Calculated properties

Calculations on off-center N on Si's site in NiSi (Pnma) with DFT (PBEsol) (remark: not checked against measurements) yield a formation energy relative to the most stable N site in the extreme Ni-rich limit, where a native defect has zero formation energy of 0.14 eV, a formation energy relative to the most stable N site in the extreme Si-rich limit, where a native defect has zero formation energy of 3.94 eV and a formation energy relative to the most stable N site, at the midpoint of the chemical potential range of 1.88 eV.